Simulation summary

Crystal	Symmetry	Case	Theory	Remark	Result
BN	P63mc	(11-20) IDB*, repeated every 30 Å	DFT-r2SCAN	not checked against measurements; a shift away from the gap comes only from the repetition	calculated band gap reduction 0.036 eV; valence band edge shift with respect to the perfect crystal -0.004 eV; conduction-band-edge shift with respect to the defect-free crystal, ΔE_CBM -0.040 eV
ZnS	F-43m	three-layer twin on (111), both faces together, repeated every 56 Å	DFT-r2SCAN	not checked against measurements; a shift away from the gap comes only from the repetition	calculated band gap reduction -0.006 eV; valence band edge shift with respect to the perfect crystal 0.003 eV; conduction-band-edge shift with respect to the defect-free crystal, ΔE_CBM 0.009 eV
ZnSe	F-43m	four-layer ABAB-stacked (hexagonal) inclusion on (111), both faces together, repeated every 52 Å	DFT-r2SCAN	not checked against measurements; a shift away from the gap comes only from the repetition	calculated band gap reduction -0.005 eV; valence band edge shift with respect to the perfect crystal 0.010 eV; conduction-band-edge shift with respect to the defect-free crystal, ΔE_CBM 0.016 eV
Ge	Fd-3m	(111) coherent twin boundary, under 2% tensile biaxial strain in the plane, repeated every 36 Å	TASK on r²SCAN geometries	not checked against measurements; a shift away from the gap comes only from the repetition	calculated band gap reduction 0.045 eV; valence band edge shift with respect to the perfect crystal -0.002 eV; conduction-band-edge shift with respect to the defect-free crystal, ΔE_CBM -0.047 eV
SiC	P63mc	double Shockley-type stacking fault (DSSF) with Zhdanov notation (6,2) on (0001), 4H polytype, Zhdanov numbers counted towards the Si face, under 2% tensile biaxial strain in the plane, repeated every 50 Å	HSE06 on r²SCAN geometries	not checked against measurements	calculated band gap reduction 0.678 eV; valence band edge shift with respect to the perfect crystal 0.013 eV; conduction-band-edge shift with respect to the defect-free crystal, ΔE_CBM -0.665 eV; calculated band gap of the unfaulted crystal 3.056 eV
AlN	P63mc	I2 stacking fault on (0001), under 3% compressive strain along the plane's normal, counting the work against that constant stress, repeated every 48 Å	HSE06 on r²SCAN geometries	not checked against measurements	calculated band gap reduction 0.839 eV; valence band edge shift with respect to the perfect crystal 0.090 eV; conduction-band-edge shift with respect to the defect-free crystal, ΔE_CBM -0.749 eV; calculated band gap of the unfaulted crystal 5.702 eV
BeO	P63mc	(0001) intrinsic stacking fault with ...ABABCACA... stacking, repeated every 48 Å	DFT-r2SCAN	not checked against measurements	calculated band gap reduction 0.061 eV; valence band edge shift with respect to the perfect crystal 0.024 eV; conduction-band-edge shift with respect to the defect-free crystal, ΔE_CBM -0.038 eV
GaAs	F-43m	(111) coherent twin boundary, a rotation twin, under 2% compressive biaxial strain in the plane, repeated every 36 Å	DFT-r2SCAN	not checked against measurements; a shift away from the gap comes only from the repetition	calculated band gap reduction 0.005 eV; valence band edge shift with respect to the perfect crystal 0.011 eV; conduction-band-edge shift with respect to the defect-free crystal, ΔE_CBM 0.007 eV